GW (G₀W₀@PBE) gives trigonal Ba₃O₂Se in P3̄m1 a theoretical band gap of 2.7 eV.
DFT (PBEsol) gives rhombohedral cobalt nickel germanide Co₃NiGe₄ in R3 ((0001) biaxial strain, ε = -0.8%) a volume of 12 Å³/atom.
SevenNet-0 (machine-learned potential) predicts that rhombohedral indium gallium antimonide In₆GaSb₇ in R3m has a bulk modulus of 37 GPa.
PBE0 gives rock-salt lead(II) telluride a theoretical smallest direct gap of 1.601 eV. Measurements on it find a smallest direct gap of 0.32 eV (rocksalt, 300 K, direct).